Simulation summary

[r²SCAN] amorphous oxide with a metal composition of In:Ga:Zn = 2:1:2, Ga atom (bonded to 5 O at 1.90 to 2.00 Å), quenched sample no. 6, free of defects (remark: such values missed their lab check; a learned potential made the glass): NQCC C_Q for Ga-71 = 12.0 MHz, EFG tensor asymmetry = 0.73
[HSE06 on r2SCAN geometries] amorphous Ga-Zn oxide (Ga:Zn = 2:1), Ga atom (bonded to 5 O; 3.17 Å from the defect) at interstitial H (charge +1; as a hydroxyl; nearest metals Ga at 2.3 Å, Zn at 2.5 Å, Zn at 2.5 Å, Ga at 2.9 Å and Ga at 3.1 Å) (remark: such values missed their lab check; a learned potential made the glass; the sign means little, as η is near 1): NQCC C_Q for Ga-71 = 21.6 MHz
[LAK on r2SCAN geometries] amorphous In-Ga-Zn oxide (In:Ga:Zn = 2:3:1), Ga atom (bonded to 5 O; 3.77 Å from the defect) at an O vacancy holding one H (charge +1; as H on metal; the missing O was bonded to 1 In and 2 Ga; nearest metals Ga at 1.8 Å, In at 2.2 Å, Ga at 2.5 Å, Ga at 3.4 Å and Ga at 3.8 Å) (remark: such values missed their lab check; a learned potential made the glass): NQCC C_Q for Ga-71 = -35.3 MHz
[HSE06 on r2SCAN geometries] amorphous Ga-Zn mixed oxide with a molar Ga-to-Zn ratio of 1:5, Ga atom (with a share of the trapped electrons; neighbours O at 1.87, 1.87 and 1.89 Å; nearest metal Ga at 2.50 Å; 1.58 Å from the defect) at an O vacancy with one H 2.3 Å away (charge -1; as H on metal; the missing O was bonded to 2 Ga and 1 Zn; the metals nearest to the vacant site are Ga at 1.6 Å, Ga at 1.8 Å, Zn at 2.5 Å, Zn at 2.9 Å and Zn at 3.3 Å) (remark: such values missed their lab check; a learned potential made the glass; metals trap two of the electrons, and in HSE06 such forms are almost never as stable as charge +1): NQCC C_Q for Ga-71 = -12.8 MHz, EFG tensor asymmetry = 0.47
[HSE06 on r2SCAN geometries] amorphous In-Ga mixed oxide with a molar In-to-Ga ratio of 3:1, Ga atom (bonded to 4 O; 3.56 Å from the defect) at interstitial H (charge -1; as H on metal; nearest metals Ga at 1.6 Å, In at 2.4 Å, In at 3.1 Å, In at 3.3 Å and Ga at 3.6 Å) (remark: such values missed their lab check; a learned potential made the glass; usually not the lowest form at this charge; includes a lasting rearrangement of the glass): NQCC C_Q for Ga-71 = -15.7 MHz
[r²SCAN] amorphous oxide with a metal composition of In:Ga:Zn = 1:4:1, Ga atom (bonded to 4 O; to 5 O without the defect; 3.56 Å from the defect) at an O vacancy holding one H (charge -1; as H on metal; the missing O was bonded to 2 Ga and 1 Zn; nearest metals Ga at 1.3 Å, Ga at 1.7 Å, Zn at 2.1 Å, Ga at 3.0 Å and Ga at 3.5 Å) (remark: such values missed their lab check; a learned potential made the glass; metals trap two of the electrons, and in HSE06 such forms are almost never as stable as charge +1): NQCC C_Q for Ga-71 = 11.6 MHz, EFG tensor asymmetry = 0.76
[LAK on r2SCAN geometries] amorphous In-Ga mixed oxide with a molar In-to-Ga ratio of 2:1, Ga atom (bonded to 4 O; to 6 O without the defect; 2.61 Å from the defect) at an O vacancy (charge +2; the missing O was bonded to 3 Ga; nearest metals Ga at 2.2 Å, Ga at 2.5 Å, Ga at 2.6 Å, Ga at 2.8 Å and Ga at 3.1 Å) (remark: such values missed their lab check; a learned potential made the glass; the structure isn't a minimum in HSE06): NQCC C_Q for Ga-71 = 25.9 MHz
[LAK on r2SCAN geometries] amorphous Ga-Zn oxide (Ga:Zn = 5:1), Ga atom (neighbours O at 1.86, 1.87 and 1.93 Å; H at 1.53 Å; nearest metal Ga at 2.81 Å; 1.53 Å from the defect) at interstitial H (charge -1; as H on metal; nearest metals Ga at 1.5 Å, Zn at 2.2 Å, Ga at 2.7 Å, Ga at 3.0 Å and Ga at 3.3 Å) (remark: such values missed their lab check; a learned potential made the glass; usually not the lowest form at this charge; includes a lasting rearrangement of the glass): NQCC C_Q for Ga-71 = -32.2 MHz, EFG tensor asymmetry = 0.72
[HSE06 on r2SCAN geometries] amorphous oxide with a metal composition of In:Ga:Zn = 1:1:2, Ga atom (bonded to 4 O at 1.79 to 1.92 Å), quenched sample no. 7, free of defects (remark: such values missed their lab check; a learned potential made the glass): NQCC C_Q for Ga-71 = 28.0 MHz
[r²SCAN] amorphous In-Ga mixed oxide with a molar In-to-Ga ratio of 1:5, Ga atom (bonded to 6 O; 3.74 Å from the defect) at an O vacancy holding one H (charge -1; as H on metal; the missing O was bonded to 1 In and 2 Ga; nearest metals Ga at 1.6 Å, Ga at 2.0 Å, In at 2.2 Å, Ga at 3.3 Å and Ga at 3.3 Å) (remark: such values missed their lab check; a learned potential made the glass; metals trap two of the electrons, and in HSE06 such forms are almost never as stable as charge +1): NQCC C_Q for Ga-71 = 7.8 MHz, EFG tensor asymmetry = 0.22
[HSE06 on r2SCAN geometries] amorphous Ga-Zn mixed oxide with a molar Ga-to-Zn ratio of 1:2, Ga atom (bonded to 4 O; 3.73 Å from the defect) at an O vacancy holding two H (charge +2; as one H on metal and a hydroxyl; the missing O was bonded to 1 Ga and 3 Zn; nearest metals Zn at 1.7 Å, Zn at 2.0 Å, Zn at 2.9 Å, Ga at 3.0 Å and Zn at 3.1 Å) (remark: such values missed their lab check; a learned potential made the glass; includes a lasting rearrangement of the glass): NQCC C_Q for Ga-71 = -14.4 MHz
[LAK on r2SCAN geometries] Ga2O3 in the amorphous phase, Ga atom (bonded to 4 O; 3.52 Å from the defect) at interstitial H (charge -1; as a hydroxyl; nearest metals Ga at 2.4 Å, Ga at 2.6 Å, Ga at 2.6 Å, Ga at 2.7 Å and Ga at 2.8 Å) (remark: such values missed their lab check; a learned potential made the glass; metals trap two of the electrons; includes a lasting rearrangement of the glass): NQCC C_Q for Ga-71 = -17.9 MHz
[r²SCAN] amorphous oxide with a metal composition of In:Ga:Zn = 10:1:1, Ga atom (bonded to 4 O; 3.40 Å from the defect) at an O vacancy with one H 2.5 Å away (charge -1; as H on metal; the missing O was bonded to 3 In and 1 Ga; the metals nearest to the vacant site are Ga at 1.6 Å, In at 2.1 Å, In at 2.2 Å, In at 2.4 Å and In at 3.6 Å) (remark: such values missed their lab check; a learned potential made the glass; the structure isn't a minimum in HSE06; metals trap two of the electrons, and in HSE06 such forms are almost never as stable as charge +1): NQCC C_Q for Ga-71 = 13.0 MHz, EFG tensor asymmetry = 0.17
[HSE06 on r2SCAN geometries] amorphous oxide with a metal composition of In:Ga:Zn = 3:2:1, Ga atom (bonded to 5 O at 1.88 to 1.99 Å), quenched sample no. 4, free of defects (remark: such values missed their lab check; a learned potential made the glass): NQCC C_Q for Ga-71 = 25.4 MHz
[r²SCAN] amorphous oxide with a metal composition of In:Ga:Zn = 4:1:1, Ga atom (bonded to 4 O; 3.30 Å from the defect) at interstitial H (charge -1; as a hydroxyl; nearest metals In at 2.6 Å, In at 2.7 Å, In at 2.7 Å, In at 3.0 Å and In at 3.1 Å) (remark: such values missed their lab check; a learned potential made the glass; it may ionize in a larger cell; metals trap two of the electrons, and in HSE06 such forms are almost never as stable as charge +1): NQCC C_Q for Ga-71 = 16.4 MHz, EFG tensor asymmetry = 0.29
[HSE06 on r2SCAN geometries] amorphous In-Ga oxide (In:Ga = 1:2), Ga atom (bonded to 5 O at 1.90 to 1.99 Å), defect-free, quenched sample 6 (remark: such values missed their lab check; a learned potential made the glass): NQCC C_Q for Ga-71 = 19.5 MHz
[HSE06 on r2SCAN geometries] amorphous In-Ga-Zn oxide (In:Ga:Zn = 3:1:2), Ga atom (bonded to 4 O; 3.54 Å from the defect) at an O vacancy holding two H (charge +2; as one H on metal and a hydroxyl; the missing O was bonded to 4 In; nearest metals In at 2.1 Å, In at 2.3 Å, In at 2.3 Å, In at 2.6 Å and Ga at 3.5 Å) (remark: such values missed their lab check; a learned potential made the glass): NQCC C_Q for Ga-71 = 24.8 MHz
[HSE06 on r2SCAN geometries] amorphous In-Ga mixed oxide with a molar In-to-Ga ratio of 1:1, Ga atom (bonded to 4 O at 1.85 to 1.87 Å), quenched sample no. 5, free of defects (remark: such values missed their lab check; a learned potential made the glass; the sign means little, as η is near 1): NQCC C_Q for Ga-71 = -10.9 MHz
[LAK on r2SCAN geometries] amorphous Ga-Zn oxide (Ga:Zn = 1:1), Ga atom (bonded to 5 O; 3.29 Å from the defect) at an O vacancy (charge +2; the missing O was bonded to 4 Zn; nearest metals Zn at 1.8 Å, Zn at 2.1 Å, Zn at 2.4 Å, Zn at 2.5 Å and Ga at 3.0 Å) (remark: such values missed their lab check; a learned potential made the glass): NQCC C_Q for Ga-71 = 6.2 MHz
[r²SCAN] amorphous oxide with a metal composition of In:Ga:Zn = 1:3:6, Ga atom (bonded to 4 O; 3.28 Å from the defect) at an O vacancy with one H 2.9 Å away (charge -1; as H on metal; the missing O was bonded to 1 Ga and 2 Zn; the metals nearest to the vacant site are Ga at 1.5 Å, Zn at 1.7 Å, Zn at 1.8 Å, Zn at 2.7 Å and Ga at 3.3 Å) (remark: such values missed their lab check; a learned potential made the glass; metals trap two of the electrons, and in HSE06 such forms are almost never as stable as charge +1): NQCC C_Q for Ga-71 = 26.2 MHz, EFG tensor asymmetry = 0.30
[r²SCAN] amorphous oxide with a metal composition of In:Ga:Zn = 1:2:1, Ga atom (bonded to 4 O; 3.10 Å from the defect) at an O vacancy (charge +2; the missing O was bonded to 2 Ga and 1 Zn; nearest metals Ga at 2.5 Å, Zn at 2.7 Å, Ga at 2.7 Å, Ga at 2.9 Å and Ga at 3.1 Å) (remark: such values missed their lab check; a learned potential made the glass): NQCC C_Q for Ga-71 = 10.2 MHz, EFG tensor asymmetry = 0.40
[r²SCAN] amorphous oxide with a metal composition of In:Ga:Zn = 3:1:1, Ga atom (bonded to 5 O; 3.74 Å from the defect) at an O vacancy with one H 3.6 Å away (charge -1; as H on metal; the missing O was bonded to 3 In; the metals nearest to the vacant site are Ga at 1.7 Å, In at 1.7 Å, In at 2.3 Å, In at 3.1 Å and In at 3.1 Å) (remark: such values missed their lab check; a learned potential made the glass; it may ionize in a larger cell; metals trap two of the electrons, and in HSE06 such forms are almost never as stable as charge +1; the sign means little, as η is near 1): NQCC C_Q for Ga-71 = -17.4 MHz, EFG tensor asymmetry = 0.94
[LAK on r2SCAN geometries] amorphous In-Ga-Zn oxide (In:Ga:Zn = 2:1:3), Ga atom (bonded to 4 O; 3.39 Å from the defect) at interstitial H (charge +1; as a hydroxyl; nearest metals Zn at 2.4 Å, In at 2.7 Å, In at 2.7 Å, Zn at 2.9 Å and Zn at 3.0 Å) (remark: such values missed their lab check; a learned potential made the glass): NQCC C_Q for Ga-71 = -9.9 MHz